[DFT-r2SCAN] SrPbTi2O6 in C2/m, neutral O vacancy (site 6 of 6), 40-atom cell: computed widest DOS gap near the Fermi level EF = 1.600 eV, computed energy separation between the highest filled and lowest empty states = 1.129 eV [expt.: Pb0.5Sr0.5TiO3 (alloy): optical gap = 3.55 eV (film)]
[DFT-PBEsol] BaLi2GeO4(100) surface in No. 121, 10.8 Å thick: ionization potential (IP) = 5.93 eV
[DFT-HSE06] CrCa2N3(100) surface in No. 2, 14.1 Å thick: avg. NN distance rNN = 1.945 Å, height difference between the highest and lowest nuclei in the film = 12.88 Å, minimum atomic pair distance r_min = 1.642 Å
[PET-MAD-S 1.6 (machine-learned potential)] HfIr3 in Pm-3m: isotropic aggregate VP = 4.902 km/s, shear sound speed (polycrystalline) = 2.969 km/s, Debye temperature (elastic) = 393.0 K